First-principles data

Formula & Method & Remark & Result \\
\hline
Co(10-10) (P6$_3$/mmc)/Os(10-11) (P6$_3$/mmc) interface, lattice match 3 & r2SCAN+rVV10 & - & interface separation energy 5.27 J m⁻²; d$_{min}$ (film–substrate) 2.36 Å; contact potential difference Φ(Co) − Φ(Os) -0.605 eV \\
P-3m1 ZrSe2(0001) on P21/c LaVO4(001) & r2SCAN+rVV10 & - & interface separation energy 0.325 J m⁻²; d$_{min}$ (film–substrate) 2.94 Å; interface dipole -0.0892 eV \\
LiBr(110) (Fm-3m)/Ag$_2$GeS$_3$(110) (Cmc2$_1$) interface, lattice match 2 & r2SCAN+rVV10 & - & interface separation energy 0.350 J m⁻²; d$_{min}$ (film–substrate) 2.42 Å; interface dipole -0.804 eV \\
VN(100) (Fm-3m)/V$_2$AlC(0001) (P6$_3$/mmc) interface & r2SCAN+rVV10 & - & interface separation energy 4.04 J m⁻²; d$_{min}$ (film–substrate) 1.99 Å; contact potential difference Φ(VN) − Φ(V$_2$AlC) -1.17 eV \\
CuTe(001) (Pmmn)/BN(0001) (P6$_3$/mmc) interface & r2SCAN+rVV10 & this method failed a lab check: work of separation & interface separation energy 0.315 J m⁻² \\
R-3c Fe2O3(0001) on R-3c Ga2O3(0001) & r2SCAN+rVV10 & - & interface separation energy 2.90 J m⁻²; d$_{min}$ (film–substrate) 2.10 Å; interface dipole -1.21 eV \\
CaS(100) (Fm-3m)/RuAs$_2$(010) (Pnnm) interface, lattice match 2 & r2SCAN+rVV10 & - & interface separation energy 0.410 J m⁻²; d$_{min}$ (film–substrate) 2.42 Å; interface dipole -1.44 eV \\
Pm-3m ScAl3(100) on F-43m ZnS(110) & r2SCAN+rVV10 & this method failed a lab check: work of separation & interface separation energy 1.18 J m⁻² \\